Computed values

| Compound | Space group | Method | ΔE<sub>f</sub> [eV/atom] |
|---|---|---|---|
| Cd<sub>3</sub>HgZn<sub>6</sub>S<sub>10</sub> | #6 | SevenNet-l3i5 (machine-learned potential) | -0.67 |